Simulation summary

tetragonal B2CTe in I-42d | PBEsol | bulk modulus 174 GPa
SrRuP in P4/nmm | HSE06 | bulk modulus 46 GPa
tetragonal Y6Pd2LiAg3 in I4mm | PBEsol | bulk modulus 73 GPa
monoclinic Mg2La2Ag2SiGe3 in C2 | SevenNet-0 (machine-learned potential) | bulk modulus 69 GPa
tetragonal YCu4Si2 in I4/mmm | PBEsol | bulk modulus 128 GPa
monoclinic Bi4Se4I3Cl in Cm | PET-MAD-S 1.6+D3(BJ) (machine-learned potential) | bulk modulus 20 GPa
tetragonal In4PbS3 in I4/mmm | PBEsol | bulk modulus 59 GPa
trigonal BaSeWO6 in P3 | PET-OMAD-S+D3(BJ) (machine-learned potential) | bulk modulus 50 GPa
cubic Au3NbTe4 in P-43m | PBEsol | bulk modulus 31 GPa
triclinic Al2Sn2Si2O11 in P-1 | rVV10 | bulk modulus 40 GPa
Lu2TeS in R3m | PET-MAD-S 1.6 (machine-learned potential) | bulk modulus 83 GPa
ScCuSSe in P3m1 | PET-OMat-S+D3(BJ) (machine-learned potential) | bulk modulus 88 GPa
Mn2As3P5 in P1 | SevenNet-l3i5 (machine-learned potential) | bulk modulus 102 GPa
tetragonal MoPtO4 in I41md | MACE-MPA-0 (machine-learned potential) | bulk modulus 205 GPa
hexagonal BaAu in P63/mmc | PBEsol | bulk modulus 40 GPa
trigonal SnPbGe2 in P3m1 | rev-vdW-DF2 | bulk modulus 38 GPa